Compound	System	Theory	Remark	Transition level above valence band of 4H-SiC (+1/0) [eV]
extra oxygen atom in an interstitial position near the SiO2/SiC(11-20) boundary (4H polytype)	1.7 Å into the 4H-SiC from interface 2, bonded to 3 Si at charge +2, bonded to 1 C + 1 Si at charge -2	HISS	one site in one model; a metastable level in HSE06; includes a wider rearrangement of the stack; the defect moves or rebonds away from this site; the same calculation in HSE06 missed its lab check	0.55